First-principles data

## amorphous In-Ga-Zn oxide (In:Ga:Zn = 1:3:2), O atom (bonded to 1 In, 1 Ga and 1 Zn; 2.84 Å from the defect) at an O vacancy holding one H (charge -1; as H on metal; the missing O was bonded to 2 Ga and 1 Zn; nearest metals Ga at 1.5 Å, Ga at 1.7 Å, Zn at 2.3 Å, Ga at 3.2 Å and Ga at 3.3 Å)
LAK on r²SCAN geometries results
remark: such values missed their lab check; a learned potential made the glass; metals trap two of the electrons, and in HSE06 such forms are almost never as stable as charge +1
¹⁷O NMR quadrupolar coupling parameter C_Q: 4.97 MHz

## gallium zinc oxide (amorphous, 1 Ga per 1 Zn), O atom (of a hydroxyl; neighbours Ga at 1.87 Å (which has 4 O), Zn at 2.00 Å (4 O); H at 0.966 Å; 0.97 Å from the defect) at interstitial H (charge +1; as a hydroxyl; nearest metals Ga at 2.4 Å, Zn at 2.6 Å, Ga at 3.2 Å, Zn at 3.4 Å and Zn at 3.6 Å), 1 eV broadening, energy scale calibrated to ZnO's measured peak
LAK with a full core hole on r²SCAN geometries results
remark: such values missed their lab check; a learned potential made the glass; includes a lasting rearrangement of the glass
O K-edge absorption threshold (taken at a cross-section of 0.25 Mb): 533.46 eV
normalized first moment of the O K-edge XAS spectrum over 528–548 eV: 539.08 eV
O K-edge absorption peak energy (single peak): 535.9 eV

## SiC in P6_3mc, No. 186, wurtzite structure, in shear on (0001) along [2-1-10], other stresses relaxed
r2SCAN results
length of the most stretched Si–C bond at 38.5% shear strain: 1.993 angstrom

## reaction AlI3* → AlI2* + I* on Al-terminated γ-TiAl(110) precovered with 8.8 CH3 per nm², 1.37 nm² cell
harmonic transition-state theory on rev-vdW-DF2 results
remark: this method missed its lab check on clean surfaces' barriers; the surface itself rearranges; an adsorbed state may be short-lived; it may split as it lands; the layer has a lower arrangement that the search missed; the barrier may be too high, as the path starts above the reactants' lowest state; the saddle has no imaginary mode on a rigid slab; the search may have missed a lower arrangement of the layer; may include a further rebuilding of the surface; the layer is metastable; may be too fast, as any rise to the separated fragments isn't counted
log₁₀ of the forward rate constant kf (s⁻¹) at 200 °C: 5.7
log₁₀ of the forward rate constant kf (s⁻¹) at 300 °C: 6.7
log₁₀ of the forward rate constant kf (s⁻¹) at 400 °C: 7.5

## TiTaN2 in I4_1/amd, No. 141, migration of the F interstitial, at the highest saddle for diffusion in three dimensions, F next to 1 Ti and 1 Ta and 2 N, host N displaced off the lattice sites
r2SCAN results
remark: the real crystal is probably full of vacancies, unlike this ideal one
F Bader charge: -0.78 e
F Bader volume: 7.7 Å3

## HfO2 in Pca21, Mg on Hf's site next to Ta on Hf's site, in its lowest form at each charge
DD-r²SCAN results
remark: the supercell may bias an open shell's anisotropy; not checked against measurements
dE_f/dε_∥ ((001) biaxial strain, tension positive, charge state -2, EF = E_VBM): 2 meV/%
dE_f/dε (uniaxial stress ∥ [100], tensile ε > 0, q = -2, EF = E_VBM): 48 meV/%

## In-Ga-Zn oxide (amorphous, 3:1:1 metal atomic ratio), In atom (bonded to 6 O; 2.58 Å from the defect) at interstitial H (charge +1; as a hydroxyl; nearest metals In at 2.6 Å, In at 2.6 Å, In at 2.6 Å, Ga at 2.7 Å and In at 2.8 Å)
HSE06 on r²SCAN geometries results
remark: such values missed their lab check, which had only other elements; a learned potential made the glass; includes a lasting rearrangement of the glass
¹¹⁵In nuclear quadrupole coupling constant (C_Q): 171 MHz

## orthorhombic-phase Hf0.5Zr0.5O2 with TiN(111) top and bottom electrodes and 5.6 O atoms added per nm², Zr atom (bonded to 8 O at 2.01 to 2.44 Å; bonded to the added O; 2.8 Å into the orthorhombic Hf0.5Zr0.5O2 from the electrode's outer plane that the polarization points away from) at interstitial O (1.5 Å into the orthorhombic Hf0.5Zr0.5O2 from the electrode's outer plane that the polarization points away from) in a stack
r2SCAN results
remark: one small model of the interface; the oxide has a head-to-head domain wall; includes a wider rearrangement of the stack; atoms move off their sites
ground-state net Bader charge on the zirconium atom: 2.63 e
electron gain Δn at the core-hole site (bands within ~1 eV of EF): 0.85

## H transfer to the surface (SiH2Cl2* → SiHCl2* + H*) on the Si-terminated (112) slab of tetragonal WSi2 with a preadsorbed O layer of 12.9 atoms nm⁻², 1.24 nm² cell
harmonic transition-state theory on optB88-vdW//rev-vdW-DF2 results
remark: the same calculation in rev-vdW-DF2 missed its lab check on clean surfaces' barriers; the surface itself rearranges; the barrier may be too high, as the path starts above the reactants' lowest state; the layer rearranges into a higher form than its reference, and a lower one may exist; may include a further rebuilding of the surface
log₁₀ of the forward rate constant kf (s⁻¹) at 200 °C: -9.5
log₁₀ of the forward rate constant kf (s⁻¹) at 300 °C: -5.8
log₁₀ of the forward rate constant kf (s⁻¹) at 400 °C: -3.2
log10 of the reverse rate constant in s⁻¹ at 300 °C, per site at unit coverages: -7.4

## individual tin atom adsorbed on Si(111) whose outermost atoms are each terminated by one fluorine atom
rev-vdW-DF2 results
remark: the same calculation in r2SCAN+rVV10 missed its lab check on metal adatoms; a lower site may have been missed; the adatom is metastable, as it's lower once it enters or rearranges the surface; an idealized termination
adsorption energy relative to the free atom (negative = bound): -1.034 eV

## the reaction Al(CH3)2BrCl* → Al(CH3)2Cl* + Br* on Al-terminated D023-ZrAl3(110)
rev-vdW-DF2 results
remark: DFT didn't follow the whole path
TS Al···Br distance (bond cleavage): 2.99 angstrom
modulus of the imaginary harmonic frequency of the transition structure on a rigid slab: 50 cm-1
q_ads(TS), net Bader charge: -0.95 e
E_ZPE(TS) − E_ZPE(IS): -0.01 eV

## indium zinc oxide (amorphous, 2 In per 1 Zn), In atom (bonded to 6 O; 3.82 Å from the defect) at an O vacancy (charge +2; the missing O was bonded to 3 In and 1 Zn; nearest metals In at 2.0 Å, Zn at 2.4 Å, In at 2.5 Å, In at 2.6 Å and Zn at 3.2 Å)
r2SCAN results
remark: not checked against measurements; a learned potential made the glass; without the cell's charged background, about 0.2 eV higher per unit of positive charge; with the core hole its sign may differ
In 1s BE shift (initial state only) vs. mean In BE of the defect-free film: -0.22 eV
initial-state indium 1s core-electron binding energy minus that of the same atom without the defect: 0.06 eV

## a Si vacancy near the interface of SiO2 on Si(111), 0.9 Å into the Si from interface 1, at a site bonded to 1 O + 3 Si
HSE06 results
remark: one site in one model; the carrier is trapped on other atoms nearby; its rebonding leaves an atom further out short of a bond
shortest Si-Si distance across the vacancy in charge state -1: 2.54 angstrom
peak single-atom spin from Hirshfeld population analysis, on Si, in the -1 charge state: 0.43 μ_B

## theta-Al2O3 in C2/m, F on O's site next to N on O's site, charge -1, spin 1/2, on the O site with 3 Al at a mean 1.83 Å and the O site with 4 Al at a mean 1.93 Å, about C1 symmetry, nucleus: O with 3 Al at 1.78 to 1.88 Å, 3.4 Å from the atom with the most spin
HSE06 results
remark: this charge is never the stable one
¹⁷O principal hyperfine coupling constant (smallest in magnitude): -89.7 MHz
oxygen-17 hyperfine interaction tensor eigenvalue with the middle absolute value: -90.3 MHz
¹⁷O HFC principal value Aii (greatest in magnitude): -107 MHz
core spin-polarisation contribution to A_iso(¹⁷O): 2.65 MHz

## rutile TiO2 in P4_2/mnm, No. 136, Ru_Ti, charge +2, spin 1, about C2 symmetry, nucleus: O with 3 Ti at 1.93 to 1.99 Å, 3.98 Å from the atom with the most spin, mean of 2 alike
PBEsol on HSE06 geometries results
¹⁷O A_iso: -0.37 MHz
electron–nuclear dipolar coupling constant T for ¹⁷O (A∥ = A_iso + 2T): -0.52 MHz
¹⁷O NQCC: 1.04 MHz
site spin magnetisation (Voronoi-cell integration): 0.005 electrons

## β-Si3N4, B_Si-C_N, on the N site with 3 Si neighbours at a mean 1.73 Å, net spin 0 μB at charge 0 and 1 μB at charge -1
r²SCAN + one-dimensional multiphonon theory with HSE06 coupling results
remark: from an extrapolated curve; depends on where the coupling is taken; such values missed their lab check badly, and real capture can be far faster
direct non-radiative multiphonon capture cross-section for electrons at 300 K, defect initially in charge state 0: 5.7e-15 cm²

## In-Ga-Zn oxide (amorphous, 2:3:1 metal atomic ratio), H atom (neighbours In at 1.86 Å (which has 4 O), In at 1.96 Å (5 O); nearest O at 2.39 and 2.57 Å) at interstitial H (charge -1; as H on metal; nearest metals In at 1.9 Å, In at 2.0 Å, Ga at 2.7 Å, In at 3.1 Å and Zn at 3.2 Å)
LAK on r²SCAN geometries results
remark: such values missed their lab check, which had only other elements; a learned potential made the glass; usually not the lowest form at this charge; includes a lasting rearrangement of the glass
electric quadrupole coupling constant C_Q of the ²H nucleus: 0.067 MHz
asymmetry ηQ of the quadrupole coupling tensor: 0.05

## gaseous SnCl2(OMe), name: dichloro(methoxo)tin
binary-encounter-Bethe (BEB) theory on G0W0 levels//ωB97X-D3(BJ) results
remark: not checked against measurements
total electron ionization cross section at 10 eV: 0.0393 Å²
total electron ionization cross section at 12 eV: 0.338 Å²
total electron ionization cross section at 15 eV: 2.28 Å²
total electron ionization cross section at 20 eV: 5.95 Å²
total electron ionization cross section at 30 eV: 10.9 Å²
total electron ionization cross section at 50 eV: 14.7 Å²

## layer-ordered lanthanum-substituted HfO2 in the polar oIII phase (Pca2_1, 12.5 cat.% dopant filling consecutive cation planes in turn normal to a, compensated by V_O on 3.12% of the O sublattice), stress-free, Hf28La4O62 cell
r²SCAN+rVV10 results
remark: not checked against measurements
mean high-frequency relative permittivity: 4.66

## In/Rh(111) (single adatom, B step, triangular microfacet)
transition-state theory on RPBE with PBEsol's prefactor results
remark: the same calculation in r2SCAN+rVV10 missed its lab check on barriers
hop-over (roll-over) step-descent rate per path at 25 °C: 2e+07 s⁻¹
hop-over (roll-over) step-descent rate per path at 100 °C: 1.8e+08 s⁻¹
hop-over (roll-over) step-descent rate per path at 250 °C: 2.2e+09 s⁻¹
hop-over (roll-over) step-descent rate per path at 400 °C: 8.8e+09 s⁻¹

## layered hexagonal AlN alloyed with Ga and Y (8.33% and 8.33% of the cation sublattice, respectively), flat layers imposed, stress-free, one quasi-random Al40Ga4Y4N48 cell
r²SCAN+rVV10 results
remark: the same calculation in HSE06 missed its lab check
calculated band-gap energy (counting any defect levels): 3.20 eV

## the aqueous cleavage of the Si-N bond of Si(NH2)2(OH)-NH2 (a cluster model of silicon nitride) by HO2⁻ (keeping its O-O bond), 3 further explicit waters, etchant at 1 mol/L, associative path
DLPNO-CCSD(T)/CBS//B3LYP-D4 plus ωB97M-V/SMD solvation results
remark: this method missed its lab check
G(reactant complex) − G(separated reactants) at 25 °C: 3.7 kJ mol⁻¹
G(TS1) − G(separated reactants) for Si–O formation at 25 °C: 40.6 kJ mol⁻¹
free energy of intermediate 1 (adduct) at 25 °C with respect to the separated reactants: 17.8 kJ mol⁻¹
G(TS2) − G(separated reactants) for H transfer at 25 °C: 33.3 kJ mol⁻¹
Gibbs energy ΔG of the 2nd intermediate (addition complex) relative to the infinitely separated reactants at 25 °C: 8.2 kJ mol⁻¹
ΔG(separated reactants → H-transfer TS3) at 25 °C: 16.1 kJ mol⁻¹

## Ir in Fm-3m, No. 225, freestanding (100) thin film (t = 5.01 nm), 26 atomic layers, 300 K, current along [001]
r2SCAN results
remark: not checked against measurements
width-normalized ballistic conductance at ΔEF = -0.2 eV: 107 G₀/nm
width-normalized ballistic conductance at ΔEF = -0.1 eV: 108 G₀/nm
width-normalized ballistic conductance at ΔEF = +0.1 eV: 112 G₀/nm
width-normalized ballistic conductance at ΔEF = +0.2 eV: 115 G₀/nm

## a-HfO2 and a-SiO2 between two TiN(001) electrodes (+1.7 O/nm²), Si atom (bonded to 3 O at 1.66 to 1.69 Å and 1 Ti at 2.87 Å; 1.1 Å from the defect's centre; 3.0 Å into the amorphous SiO2 from the electrode's outer plane) at an O vacancy (2.0 Å into the amorphous SiO2 from the electrode's outer plane) in a stack
r2SCAN results
remark: one small model of the interface; the stack has a lower, rebuilt form
ground-state net Bader charge on the silicon atom: 2.07 e
electron gain Δn at the core-hole site (bands within ~1 eV of EF): 0.00